Calculated properties

Formula & System & Method & Remark & Result \\
\hline
Sn-doped Ru(0001) (one substitutional dopant, site 2.1 Å below the surface) & - & BEEF-vdW on rescaled rev-vdW-DF2 geometries & the same calculation in rev-vdW-DF2 missed its lab check on pure metals & Sn-for-Ru substitution energy vs. α-Sn(s) and Ru(s) 0.70 eV; ΔE$_{seg}$ (this site minus the equivalent site at 4.2 Å depth) -0.02 eV \\
gaseous Hf2(dmap)2(OiPr)6 & from the crystal with space group P-1, 2 formula units per primitive cell, hypothetical packing copied from the Zr analogue, an ordered model of a disordered crystal & rev-vdW-DF2 & - & dipole moment 4.54 D; mean distance between bonded hafnium and oxygen atoms 2.092 Å; mean distance between bonded hafnium and nitrogen atoms 2.501 Å; mean bridged Hf-Hf distance 3.256 Å \\
the gas-phase reaction CH3CCCCH → CH2CCCCH + H & - & a collision-limit estimate on PBE0-D3(BJ) with Lindemann falloff & not checked against measurements & log10 of the upper limit to the rate constant in s⁻¹ at 300 °C in 100 Pa of N$_{2}$ -14.4 \\
O_i in a-In-Ga-O (In:Ga = 1:5) & at a site where it rests at charge 0 as a peroxide ion, with O bonded to Ga at 1.94 Å, Ga at 1.95 Å, and O bonded to Ga at 1.94 Å & DD-PBE0 & a learned potential made the glass; not checked against measurements, and a related check on crystals missed; a single hole may be bound too weakly; one site in one model; includes a lasting rearrangement of the glass & effective U parameter (correlation energy) -1.00 eV \\
the reaction AlH3* → AlH2* + H* on Al-terminated Al3Ti(110) & - & r²SCAN+rVV10//rev-vdW-DF2 & the same calculation in rev-vdW-DF2 missed its lab check & activation energy (E$_{a}$) relative to the adsorbed reactant state 0.32 eV; transition-state energy referenced to the vapour-phase reactant -1.88 eV \\
P42/nmc tetragonal ZrO$_{2}$ containing 6.25% silicon on the metal sites & +2% biaxial strain relative to the polar phase's (111) plane, lowest-energy orientation for this phase, one Zr$_{30}$Si$_{2}$O$_{64}$ SQS cell & r²SCAN+rVV10 & the tetragonal cell is distorted, and is tetragonal only on average & Q$_{Bader}$(Si), mean 3.30 e; Q$_{Bader}$(Zr), mean 2.69 e; Q$_{Bader}$(O), mean -1.37 e \\
Al2O3 on cation-terminated In0.5Ga0.5As(001) & Al atom (bonded to 3 O at 1.79 to 1.86 Å and 1 Al at 2.69 Å; 1.6 Å from the defect's centre; 5.4 Å into the amorphous Al2O3 from the interface) at an O vacancy (charge 0; 5.8 Å into the amorphous Al2O3 from the interface) in a stack & PBEsol ΔSCF on HSE06 geometries & atoms' shifts narrowly missed their lab check; one small model of the interface; the alloy is an ordered stand-in; the frozen core made Al's shifts 12% off in test molecules & ΔBE(Al 2p) vs. the interior mean of defect-free amorphous Al$_{2}$O$_{3}$ -0.98 eV; Al 2p initial-state shift with respect to the average binding energy in the interior of the amorphous Al$_{2}$O$_{3}$ without the defect -0.51 eV; Al 2p final-state shift, referenced to the mean peak position in the interior of the pristine amorphous Al$_{2}$O$_{3}$ -0.47 eV \\
pair of neutral Sn and Hf atoms in vacuum & zero of energy at infinitely separated atoms, lowest electronic state obtained & scalar-relativistic CCSD(T) & not checked against measurements; lacks spin-orbit coupling, which matters here & two-body interaction energy at 1.1 Å separation 177.7 eV; two-body interaction energy at 1.2 Å separation 117.7 eV; two-body interaction energy at 1.3 Å separation 78.25 eV; two-body interaction energy at 1.4 Å separation 52.00 eV; two-body interaction energy at 1.5 Å separation 34.33 eV; two-body interaction energy at 1.6 Å separation 22.33 eV \\